We ran r²SCAN+rVV10 on the reaction Ru(EtCp)2 → C14H17Ru* + H* (by C-H scission, on the surface's metal atoms; Ru(EtCp)2 = bis(ethylcyclopentadienyl)ruthenium) at a full inhibitor layer of 1,3-dimethylimidazol-2-ylidene (bound by IMe → C5H7N2* + ½ H2; 3.4 per nm²) on TiN(100) (clean surface) (lateral cell area: 1.78 nm²) (remark: not checked against measurements; other bonds change too) and found that its reaction energy before product desorption, relative to the separated reactants is 0.29 eV.
When the etch step (*O)3Si(OH) + HF(g) + MeOH(g) → (*O)3SiF + CH3OH(g) + H2O(g) (HF replacing OH, with MeOH as the proton's relay) on α-cristobalite SiO2(101) with 4.9 single Si-OH groups per nm² (lateral cell area of 1.63 nm²) is calculated with transition-state theory on r²SCAN+rVV10 (remark: this method missed its lab check on barriers; the products lie above the transition state), the log10 of the first-order rate constant in s⁻¹ for reaction of the adsorbed reactant at 25 °C is -3.2, the log10 of the first-order rate constant in s⁻¹ for reaction of the adsorbed reactant at 250 °C is 3.2 and the log10 of the first-order rate constant in s⁻¹ for reaction of the adsorbed reactant at 600 °C is 6.5.
When a pair of neutral Be and Te atoms in vacuum (putative electronic ground state) is calculated with scalar-relativistic r²SCAN, the HOMO energy at 0.125 Å is -2.23 eV, the HOMO energy at 0.15 Å is -1.20 eV, the HOMO energy at 0.2 Å is -7.78 eV, the HOMO energy at 0.25 Å is -7.27 eV, the HOMO energy at 0.3 Å is -6.53 eV and the HOMO energy at 0.35 Å is -5.82 eV.
We ran a collision-limit estimate on ωB97M-V//PBE0-D3(BJ) on the gas-phase reaction Ag(thd) → Ag + thd (thd: 2,2,6,6-tetramethyl-3,5-heptanedionato) (remark: not checked against measurements) and found that its upper-bound log10 k(p→∞) at 200 °C, with k in s⁻¹ is -9.7, its upper-bound log10 k(p→∞) at 300 °C, with k in s⁻¹ is -4.9 and its upper-bound log10 k(p→∞) at 400 °C, with k in s⁻¹ is -1.5.
When an atomic Cl adlayer on Si-terminated TiSi(210) (b < c < a) (simulation cell of 0.97 nm² in the surface plane) is calculated with rev-vdW-DF2 (remark: not checked against measurements; at best metastable in rev-vdW-DF2; may be far too high, as forms that rebuild the surface were set aside), the mean energy of formation per adsorbate from Cl2(g) at 13.3 per nm² is -1.33 eV.
When a surface O atom (bonded to Hf, and to Hf of the adsorbate; 0.3 Å above the adsorbate-free surface's top heavy atom; one of 2 alike) beside the adsorbed product of the step O-H* + (O)2Hf(NMe2)2* → (O)3Hf(NMe2)* + HNMe2 (earlier: Hf(NMe2)4 binds at O-H and loses NMe2 as HNMe2, then the grafted group loses NMe2 as HNMe2 to another O-H) on hydroxylated monoclinic HfO2(-111), with 2.3 terminal OH and 2.3 bridging OH per nm² (coverage 0.76 per nm²) is calculated with r²SCAN ΔSCF on r²SCAN+rVV10 geometries (remark: its lab check passed, but had no case like this; the product may have lower forms), the O 1s BE (vs. E_vac of the adsorbate-free surface, one-point calibration to experiment) is 534.34 eV, the ΔBE(O 1s) vs. the substrate peak is -0.87 eV, the O 1s core-level shift excluding final-state screening, relative to the same line of the substrate is -1.01 eV and the final-state relaxation term in BE(O 1s) − BE(substrate O 1s) is 0.14 eV.
When the reaction Al(CH3)I2* → AlI2* + CH3* on Al-terminated γ-TiAl(110) is calculated with RPBE//rev-vdW-DF2 (remark: this method puts whole depositions too far uphill), the energy change of the surface reaction, each species adsorbed on its own is 0.06 eV.
When ZnO:Mo (P63mc, [Mo] = 2.6×10²¹ cm⁻³, 6.25% of Zn sites) (regularly spaced neutral dopants, constrained to the pristine r2SCAN cell) is calculated with r2SCAN (remark: not checked against measurements), the mean linear eigenstrain of the cell is 0.725 %, the strain along the c axis if the cell were allowed to relax is -0.684 %, the eigenstrain perpendicular to the c axis is 1.430 %, the dopant lattice expansion coefficient β = (Δa/a)/N is 2.74 Å^3 and the computed strain-only band gap change ΔEg on doping is -0.006 eV.